Calculated properties

Crystal	Space group	System	Functional	Remark	Result
diamond cubic Si	Fd-3m	Sb on Si's site next to Te on Si's site, charge 0, spin 1/2, about C3v symmetry, nucleus: Te with 3 Si at 2.56 to 2.57 Å and 1 Sb at 3.25 Å, part of the defect, 2.56 Å from the atom with the most spin	r2SCAN on HSE06 geometries	the cell is far too small for this state	Voronoi atomic spin population ρ 0.021 electrons
amorphous In-Ga-Zn oxide (In:Ga:Zn = 5:1:3)	-	O atom (of a hydroxyl; neighbours Zn at 2.15 Å (which has 4 O), In at 2.22 Å (6 O), Zn at 2.33 Å (5 O); H at 0.968 Å; 0.97 Å from the defect) at interstitial H (charge -1; as a hydroxyl; nearest metals Zn at 2.5 Å, Zn at 2.8 Å, In at 2.8 Å, In at 2.8 Å and Zn at 2.8 Å)	DFT-r2SCAN	not checked against measurements; a learned potential made the glass; it may ionize in a larger cell; metals trap two of the electrons, and in HSE06 such forms are almost never as stable as charge +1; includes a lasting rearrangement of the glass; without the cell's charged background, about 0.2 eV higher per unit of positive charge; with the core hole its sign may differ	ΔE<sub>B</sub>(O 1s, initial state) with respect to the pristine-film O average 0.51 eV; change in the atom's initial-state O 1s binding energy on introducing the defect 1.09 eV
4H-SiC	-	point defect Mo<sub>Si</sub>, 4H phase, k site of the Si sublattice, +1 charge state, spin moment 1 μ<sub>B</sub>, excluding scattering by free carriers, isotropic average	PBEsol (partly with r2SCAN force constants) + T-matrix and Boltzmann transport	the same calculation in r2SCAN missed its lab check on dopants that give free carriers; the defect's scattering is probably a little low; leaves out scattering by the defect's spin or reorientation; rough, as its electronic state depends on the k-points; the force constants are rough; sensitive to a small gap between the defect's levels	κ<sub>L</sub> at room temperature with 1 × 10¹⁷ defects/cm³ 421 W/m-K; lattice thermal conductivity at room temperature for a defect concentration of 1 × 10¹⁸ cm⁻³ 389 W/m-K; lattice thermal conductivity κ<sub>l</sub> (300 K, 1e19 defects/cm³) 286 W/m-K; lattice thermal conductivity (LTC) with 1 × 10^20 defects/cm^3 at room temperature 147 W/m-K
Sc at the Σ17 (530)[001] symmetric tilt grain boundary in bcc Mo	-	one solute atom per 0.87 nm²	DFT-r2SCAN	only its sign was checked against measurements	solute-induced change in the work of separation per solute atom in the Rice-Wang model, solute staying where cleavage leaves it (negative = embrittling) -0.48 eV; W<sub>sep</sub>(segregated) − W<sub>sep</sub>(clean), as-cleaved solute position -0.09 J m-2
LaAlO<sub>3</sub> in the amorphous state	-	reaction Al-O + H2 → Al-H + H-O of one molecule with one Al-O bond, scission of one typical 1.78 Å bond, first shell of attacked Al: 4 O, of departing O: 2 Al + 1 La, O-centered angles involving this bond 114° and 122°	r2SCAN+rVV10	not checked against measurements; a learned potential made the glass; the search is unsure in glasses with a metal	energy of the molecular precursor state relative to the gas-phase molecule plus the empty glass 0.12 eV
low-density non-crystalline InGaZnO<sub>4</sub> (mass density 4.75 g/cm³)	-	O atom (neighbours Zn at 1.83 Å (which has 3 O), In at 2.15 Å (6 O), In at 2.20 Å (6 O)), no defects, quench #8, broadening = 1 eV, energy calibrated to expt. ZnO peak	LAK with a full core hole on r2SCAN geometries	such values missed their lab check; a learned potential made the glass	oxygen K-edge XAS onset (0.25 Mb cross-section threshold) 530.34 eV; centroid energy of the O K-edge absorption spectrum between 528 and 548 eV 538.13 eV; energy position of peak 1 of 3 in the O K-edge X-ray absorption near-edge structure 532.3 eV; O K-edge absorption peak energy (2nd of 3 peaks) 537.4 eV; oxygen K-edge NEXAFS peak position (3rd peak out of 3) 546.6 eV
Al(CH3)3 adsorbed on Rh(211) precovered with 1.7 hfac per nm²	-	1.78 nm² cell, hfac: hexafluoroacetylacetonate	rev-vdW-DF2	the layer rearranges into a higher form than its reference, and a lower one may exist; an adsorbed state may be short-lived; it may split as it lands; the layer has a lower arrangement that the search missed; the search may have missed a lower arrangement of the layer	closest Al(ads)–Rh(surf) contact 2.51 angstrom; closest C(ads)–Rh(surf) contact 2.16 angstrom; maximum Al–C bond distance in the adsorbate 2.30 angstrom
the gas-phase ion-pair formation e⁻ + Co(NMe2)2 → Co(NMe2)⁻ + NMe2⁺ (rearranged) + e⁻	-	-	B2GP-PLYP-D3(BJ)//ωB97X-D3(BJ)	not checked against measurements	thermodynamic threshold (T = 0 K) 7.84 eV
NiSi	Pnma	MnP-type structure, axes b < a < c, in hydrostatic tension	DFT-r2SCAN	past the first instability in r2SCAN	energy change ΔE from the unstrained state at 8% average linear strain 287.3 meV/atom; energy change ΔE from the unstrained state at 10% average linear strain 416.2 meV/atom; energy change ΔE from the unstrained state at 12% average linear strain 532.6 meV/atom
monoclinic ZrO<sub>2</sub>	-	point defect Mn<sub>Zr</sub>, charge 0, spin 3/2, about C1 symmetry, nucleus: Zr with 7 O at 2.06 to 2.28 Å, 3.3 Å from the atom with the most spin	r2SCAN on HSE06 geometries	-	Voronoi atomic spin population ρ 0.006 electrons
low-cristobalite SiO<sub>2</sub>(101) carrying 4.9 single silanol (≡Si–OH) sites per nm²	-	etch step (*O)3Zr(OH) + HCl(g) → (*O)3ZrCl + H2O(g) (HCl replacing OH; Zr in place of the reacting Si atom), simulation box with 1.63 nm² in-plane area	HSE06-D3(BJ)//r2SCAN+rVV10	not checked against measurements	reactant adsorption energy (negative if bound) -0.54 eV
Ca adatom on freestanding 1H-MoS<sub>2</sub> (monolayer) with one Mo atom substituted by Re	-	transition state for permeation through the layer	r2SCAN+rVV10	-	atom–sheet distance, measured from the sheet's mid-plane 0.00 angstrom; electrons lost by Ca according to Bader charge analysis 1.22 e; Hirshfeld atomic spin moment, Ca 0.11 μ_B; total spin moment M<sub>tot</sub> 1 μ_B; minimum Ca–Re distance 2.44 angstrom; minimum Ca–S distance 2.46 angstrom
F_O defect in a-In-Ga-O (In/Ga = 1/5)	-	O site, d(Ga–O) = 1.84, 1.90, 1.98 Å in the defect-free cell	DFT-HSE06	a learned potential made the glass; not checked against measurements; one site in one model; one of its charges may have a lower form; in a larger cell the conduction band may take its electrons	(+/−) transition level below the conduction band -0.79 eV
the reaction iPr-amd* → CH3CH(CH3)NC(CH3)NC(CH3)CH3* + H* on Al-terminated Ni2Al3(10-11)	-	iPr-amd: N,N'-diisopropylacetamidinate	rev-vdW-DF2	-	d<sub>TS</sub>(C-H), breaking bond 1.65 angstrom; ν<sub>imag</sub> of the transition state (magnitude, slab frozen) 568 cm-1; Q<sub>ads</sub>^TS (Bader, net) -2.50 e; ZPE(TS) − ZPE(reactant state) -0.23 eV
isolated GeO<sub>2</sub>(110) slab of 2 cation planes built from the α-PbO<sub>2</sub>-like Pbcn phase	-	indexed with a = 4.3 Å, b = 5.3 Å, c = 4.8 Å, no adsorbates	r2SCAN+rVV10	not checked against measurements	average bond distance in metal layer 1 counting inward from the surface (mean of top and bottom) 1.862 angstrom
non-crystalline In–Ga–Zn oxide with [In]:[Ga]:[Zn] = 1:2:1	-	Ga atom (bonded to 4 O; to 5 O without the defect; 2.38 Å from the defect) at an O vacancy (charge 0; the missing O was bonded to 2 Ga and 2 Zn; nearest metals Ga at 1.3 Å, Zn at 1.8 Å, Zn at 2.0 Å, Ga at 2.4 Å and Ga at 3.2 Å)	DFT-r2SCAN	not checked against measurements; a learned potential made the glass; includes a lasting rearrangement of the glass; with the core hole its sign may differ	ΔE<sub>B</sub>(Ga 1s, initial state) with respect to the pristine-film Ga average 0.46 eV; change in the atom's initial-state Ga 1s binding energy on introducing the defect 0.05 eV
reaction Si3H8* + Cl* → SiH3SiH2SiH2* + HCl* on Ni-terminated δ-Ni2Si(100) (axes b < a < c) precovered with 5.7 Cl per nm²	-	slab area 1.05 × 10⁻¹⁴ cm² per cell	harmonic transition-state theory on r2SCAN+rVV10//rev-vdW-DF2	the same calculation in rev-vdW-DF2 missed its lab check on clean surfaces' barriers; an adsorbed state may be short-lived; an adsorbate has partly split; the barrier may be too high, as the path starts above the reactants' lowest state; the layer rearranges into a higher form than its reference, and a lower one may exist; close to its periodic image, so may depend on the cell's size	common logarithm of the rate constant of the back reaction in s⁻¹ per site, at 300 °C and unit coverages -2.5
supported Nb_3 cluster on bare AlN(10-10)	-	lowest-energy structure lying parallel to the surface	r2SCAN+rVV10	the flat form isn't level	shortest intracluster Nb–Nb distance 2.38 angstrom; minimum distance to surface N atoms 2.11 angstrom; q<sub>B</sub>(cluster) 0.90 e; total Hirshfeld spin moment of the cluster 1.0 μ_B; energy to detach the cluster from the support with its shape held frozen (positive if bound) 9.79 eV
HfO<sub>2</sub>:(Al,V) in the polar Pca2₁ phase, on 3.12% and 3.12% of cation sites respectively	-	no applied stress, Hf<sub>30</sub>AlVO<sub>64</sub> quasirandom supercell (one configuration), homogeneous reversal via polar-spacer layer interchange	r2SCAN+rVV10	-	average volume per cation in the transition-state structure 34.69 Å^3; computed VBM–CBM gap (at the transition state) 2.3 eV
amorphous oxide of Ga and Zn in the atomic ratio 5:1	-	O atom (bonded to 2 Ga and 1 Zn at 1.82 to 2.08 Å), melt-quench model no. 7, without defects	LAK on r2SCAN geometries	such values missed their lab check; a learned potential made the glass	C_Q(¹⁷O) 5.52 MHz
gaseous Zr(NH2)3(NMe2)	-	name: triamido(dimethylamido)zirconium	G0W0@ωB97X-D3(BJ)//ωB97X-D3(BJ)	not checked against measurements	ionisation energy of occupied level 1, counted from the highest, degenerate levels grouped 8.3 eV; ionisation energy of occupied level 2, counted from the highest, degenerate levels grouped 9.0 eV; ionisation energy of occupied level 3, counted from the highest, degenerate levels grouped 9.6 eV; ionisation energy of occupied level 4, counted from the highest, degenerate levels grouped 11.0 eV; ionisation energy of occupied level 5, counted from the highest, degenerate levels grouped 12.2 eV; ionisation energy of occupied level 6, counted from the highest, degenerate levels grouped 12.5 eV
non-crystalline In–Ga–Zn oxide with [In]:[Ga]:[Zn] = 1:4:1	-	O atom (bonded to 3 Ga; 3.94 Å from the defect) at an O vacancy holding two H (charge +2; as one H on metal and a hydroxyl; the missing O was bonded to 1 In, 1 Ga and 1 Zn; nearest metals Ga at 2.1 Å, Zn at 2.2 Å, In at 2.7 Å, Ga at 2.8 Å and Zn at 3.1 Å)	DFT-r2SCAN	such values missed their lab check; a learned potential made the glass	C_Q(¹⁷O) 6.17 MHz; η (EFG) 0.07
(0001)-oriented α-Al<sub>2</sub>O<sub>3</sub> with its surface hydroxylated to 15.3 bridging OH per nm²	-	Al atom (bonded to 3 H and N, and to O of the surface) of intact adsorbed AlH3(NEtMe2), surface coverage 0.73 nm⁻²	PBEsol ΔSCF on r2SCAN+rVV10 geometries	not checked against measurements	core-level Al 2p3/2 binding-energy shift (relative to Al bonded to 3 H and N in gaseous AlH3(NEtMe2)) -1.09 eV
Al-doped wurtzite CdS (P6₃mc) with Al on 1.39% of the Cd sites (2.8×10²⁰ cm⁻³)	-	periodically arranged neutral impurities, cell dimensions from r2SCAN+rVV10 for the undoped crystal, no spin-orbit interaction	DFT-r2SCAN	not checked against measurements	Fermi energy measured from the bottom of the conduction band in the dopant-free host with as many added electrons and a uniform neutralizing background 0.680 eV